Calculated properties

Crystal, Symmetry, Case, Method, Remark, Result
ZrHf₃S₂Se₆, "P3m1, #156", "bromine atom occupying a sulfur lattice site (Br_S) (site 1 of 2), on 1 of 8 sublattice sites", HSE06+D3(BJ), doubtful: it includes the strain energy of another functional's geometry, substitution energy 0.65 eV
Al₄Ni₂Co₃Ru₃, "P2/m, #10", -, SevenNet-l3i5 (machine-learned potential), without LO-TO splitting, top optical phonon 374 cm⁻¹